the reaction SiH2N(CH3)2* → N(CH3)2* + SiH2* on Si-terminated Mo5Si3(110) / harmonic transition-state theory on r2SCAN+rVV10//rev-vdW-DF2 (remark: the same calculation in rev-vdW-DF2 missed its lab check on barriers) / log10 of the forward rate constant in s⁻¹ at 200 °C 2.2 / log10 of the forward rate constant in s⁻¹ at 300 °C 4.0 / log10 of the forward rate constant in s⁻¹ at 400 °C 5.3 / log10 of the backward rate constant in site⁻¹ s⁻¹ at 300 °C and unit coverages 3.2
Cl₂ over Ir(111) partly covered by a (2×2) O adlayer of one-quarter monolayer in fcc threefold hollows, molecular adsorbate, areal density 0.98 nm⁻² / r2SCAN+rVV10 (remark: not checked against measurements; at best metastable, as a reacted form is lower in r2SCAN+rVV10) / ΔE_ads (negative means binding) -1.10 eV
θ-Al2O3 (C2/m), vacancy of O, charge -1, spin 1/2, on the O site with 3 Al at a mean 1.79 Å, about Cs symmetry, nucleus: O with 3 Al at 1.81 to 1.86 Å, 4.18 Å from the atom with the most spin, mean of 2 alike / HSE06 hybrid DFT / ¹⁷O HFC principal value A_ii (lowest in magnitude) -32.3 MHz / principal component of A(¹⁷O) with the second-largest magnitude -32.7 MHz / largest-magnitude principal value of the ¹⁷O hyperfine tensor -43.0 MHz / core spin-polarisation contribution to A_iso(¹⁷O) 1.91 MHz
C–C bond cleavage in star-shaped C4* to give CCC* + C* on the Al-terminated RuAl(100) surface, star-C4: three bare carbon atoms around a fourth / harmonic transition-state theory on RPBE//rev-vdW-DF2 / log10 of the forward rate constant in s⁻¹ at 200 °C 11.6 / log10 of the forward rate constant in s⁻¹ at 300 °C 11.9 / log10 of the forward rate constant in s⁻¹ at 400 °C 12.1 / log10 of the backward rate constant in site⁻¹ s⁻¹ at 300 °C and unit coverages -4.7
wurtzite AlN (P63mc), interstitial Fe, charge +1, 3 unpaired electrons / GGA-PBEsol / Fe-N bond length (3 nearest N atoms) 2.03 Å / force constant k of the Fe–N stretch (3 nearest N atoms) 6.9 eV/Å² / Fe-Al bond length (3 nearest Al atoms) 2.25 Å / force constant k of the Fe–Al stretch (3 nearest Al atoms) 9.3 eV/Å² / interatomic distance r between Fe and its 4th–6th closest Al atoms 2.41 Å / Fe–Al stretching force constant for the 4th to 6th nearest Al atoms 5.2 eV/Å²
r-TiO₂ (rutile phase), (101) film at -3% biaxial strain, space group P21/c, the ideal rutile cell's axes / r2SCAN+rVV10 (remark: not checked against measurements) / lattice constant a 4.523 Å / b 4.446 Å / unit cell parameter c 2.971 Å / formula unit volume V_fu 29.84 Å3 / maximum deviation from 90° of the angles between lattice vectors 2.8 °
gaseous Si(NMe2)(OMe)2, name: (dimethylamido)dimethoxosilicon / CCSD(T)//ωB97X-D3(BJ) (remark: not checked against measurements) / vertical ionisation energy (VIE) 7.06 eV / IP_ad 5.58 eV / EA_vert 0.42 eV / adiabatic electron affinity 1.29 eV / VDE (anion) 2.14 eV
am-InGaZnO₄, Ga atom (bonded to 4 O at 1.80 to 1.89 Å) (the lower in coupling of 2 such), defect-free quenched configuration #7 / LAK on r2SCAN geometries (remark: such values missed their lab check; a learned potential made the glass) / ⁷¹Ga quadrupole coupling constant (C_Q) -26.2 MHz
N-for-O substitution in amorphous In-Zn oxide with 5 In to every 1 Zn, average over sites / DD-PBE0 (remark: a learned potential made the glass; not checked against measurements, and a related check on crystals missed; a single hole may be bound too weakly) / (+1/0) CTL below the CBM 0.37 eV / (0/-1) CTL below the CBM 0.45 eV / (+1/0) CTL above the VBM 2.14 eV / (0/-1) CTL above the VBM 2.06 eV
3C-SiC (F-43m), interstitial P, charge +5, no free-carrier scattering, 1e20 defects/cm³ / r2SCAN + T-matrix and Boltzmann transport (remark: this method missed its lab check on dopants that give free carriers; the defect's scattering is probably a little low) / mean phonon-defect scattering rate τ⁻¹ at 2 THz from the force-constant perturbation V_K alone 0.13 ns⁻¹ / mean phonon-defect scattering rate τ⁻¹ at 3 THz from the force-constant perturbation V_K alone 0.78 ns⁻¹ / mean phonon-defect scattering rate τ⁻¹ at 4 THz from the force-constant perturbation V_K alone 2.9 ns⁻¹ / mean phonon-defect scattering rate τ⁻¹ at 6 THz from the force-constant perturbation V_K alone 24 ns⁻¹ / mean phonon-defect scattering rate τ⁻¹ at 8 THz from the force-constant perturbation V_K alone 170 ns⁻¹ / mean phonon-defect scattering rate τ⁻¹ at 12 THz from the force-constant perturbation V_K alone 240 ns⁻¹
near-interface C dangling bond with three Si back-bonds at SiO₂ on both polar faces of 4H-SiC, in model 2, d = 0.9 Å into 4H-SiC, interface 2: SiO₂/C-face 4H-SiC(0001̄) / HISS (remark: one site in one model; one charge is only metastable; the same calculation in HSE06 failed its lab check) / ε(+1/0) − E_VBM, 4H-SiC -0.22 eV
a single Mo adatom on one layer of pseudomorphic Ag on Mo(110) / RPBE (remark: the same calculation in r2SCAN+rVV10 missed its lab check on metal adatoms; the clean slab's structure differs between functionals; the added element's arrangement is assumed) / energy of adsorption from the free atom (negative for stable adsorption) -1.659 eV
reaction Al(dmap)(CH3)* → Al(dmap)* + CH3* on Al-terminated θ-CuAl2(001), dmap: 1-dimethylamino-2-propoxide / harmonic transition-state theory on optB88-vdW//rev-vdW-DF2 (remark: the same calculation in rev-vdW-DF2 missed its lab check on barriers) / log10 of the forward rate constant in s⁻¹ at 200 °C 6.1 / log10 of the forward rate constant in s⁻¹ at 300 °C 7.1 / log10 of the forward rate constant in s⁻¹ at 400 °C 7.9 / log10 of the backward rate constant in site⁻¹ s⁻¹ at 300 °C and unit coverages 9.2
BH₃* → BH₂* + H* on Ru(0001) precovered with 5.9 Cl/nm², 1.02 nm² surface supercell / harmonic transition-state theory on RPBE//rev-vdW-DF2 (remark: any barrier to entering the layer is left out) / log10(reaction probability per collision from the gas) at 300 °C, site blocking by the layer ignored 0.0
non-polar orthorhombic (Pbcn) HfO2 with Sm on 6.25% of the cation sites and compensating vacancies on 1.56% of the O sites, stress-free, one quasi-random Hf30Sm2O63 cell / r2SCAN+rVV10 / effective coordination of Sm atoms 6.4 / mean bond length at Sm sites 2.344 Å / effective coordination of Hf atoms 5.7 / mean bond length at Hf sites 2.078 Å / effective coordination of O atoms 2.9 / mean bond length at O sites 2.085 Å
a-InGaZnO (In:Ga:Zn = 2:2:1), In atom (bonded to 5 O at 2.07 to 2.28 Å), defect-free quenched configuration #6 / r2SCAN meta-GGA (remark: such values missed their lab check, which had only other elements; a learned potential made the glass) / C_Q(¹¹⁵In) -202 MHz / quadrupolar asymmetry parameter η_Q 0.85
isolated neutral Cs–Ta diatomic system, lowest electronic state found, relative to the separated-atom limit / scalar-relativistic r2SCAN (remark: not checked against measurements) / V(r = 0.9 Å) 490.9 eV / V(r = 1 Å) 316.0 eV / V(r = 1.1 Å) 207.1 eV
Si(001)-(2×1) with all other surface sites capped by Br, reaction GeH4(g) → GeH3* + H* (dissociative adsorption) at the two atoms of one dimer (bare Si and bare Si), surface cell area 2.36 nm² / HSE06-D3(BJ)//r2SCAN+rVV10 (remark: r2SCAN+rVV10 missed its lab check on barriers) / barrier height referenced to the adsorbed state 0.25 eV / transition-state energy relative to the separated reactants -0.49 eV / reverse activation energy 2.09 eV
polar orthorhombic (Pca21) HfO2 with Zr on 25% of the cation sites, stress-free, one quasi-random Hf24Zr8O64 cell, uniform polarization reversal with oxygen crossing the cation planes, through Pbcm / HSE06 on r2SCAN+rVV10 geometries (remark: not checked against measurements) / polarization switching barrier 190.8 meV per formula unit
amorphous Ga2O3, O atom (bonded to 3 Ga; 3.50 Å from the defect) at interstitial H (charge -1; as a hydroxyl; nearest metals Ga at 2.5 Å, Ga at 2.6 Å, Ga at 2.6 Å, Ga at 2.7 Å and Ga at 3.0 Å) / HSE06 on r2SCAN geometries (remark: such values missed their lab check; a learned potential made the glass; metals trap two of the electrons, and in HSE06 such forms are almost never as stable as charge +1) / ¹⁷O quadrupolar coupling constant C_Q 5.34 MHz
zinc-blende GaAs (F-43m), interstitial Ti, in the lowest form on its migration path / GGA-PBEsol (remark: the same calculation in r2SCAN missed its lab check) / elastic dipole P at charge +1, Fermi level at the valence band maximum, with P_ij = P δ_ij (positive for expansion of the host) 5.1 eV
clean Pt(111) surface, one impact of a neutral 6.8 eV Xe atom, incident angle 45° (0° = normal), undeflected path 1.84 Å from one Pt and 1.91 Å from a second, both in the top layer, sample at 0 K, depths referenced to the topmost host atom, negative outward / r2SCAN molecular dynamics (remark: one trajectory, not a mean) / nearest-neighbor distance of the projectile at t = 1.3 fs 4.46 Å / nearest-neighbor distance of the projectile at t = 24 fs 3.97 Å / nearest-neighbor distance of the projectile at t = 44.4 fs 3.59 Å / nearest-neighbor distance of the projectile at t = 64.9 fs 3.10 Å / nearest-neighbor distance of the projectile at t = 85.7 fs 2.62 Å / nearest-neighbor distance of the projectile at t = 108.1 fs 2.30 Å
monoclinic ZrO₂ (P2₁/c), substitutional Fe on the Zr site, charge state 0, total spin 2, approximate point group C1 / DD-PBE0 on HSE06 geometries (remark: the ground state is unsure) / integrated spin density summed over all Fe sites 3.65 electrons / integrated spin density summed over all O sites 0.31 electrons / integrated spin density summed over all Zr sites 0.04 electrons
GaN (P63mc), Si on Ga's site at the threading edge (a-type) dislocation, Burgers vector 1/3⟨11-20⟩, line along [0001], glide plane (1-100), core structure: 5/7 ring, one defect per 10.4 Å of line / HSE06 on r2SCAN geometries (remark: the same calculation in r2SCAN missed its lab check in Si) / defect–dislocation binding energy at E_F = E_V + 1.6 eV, positive for attraction 0.83 eV / defect–dislocation binding energy at E_F = E_V + 2.8 eV, positive for attraction 2.22 eV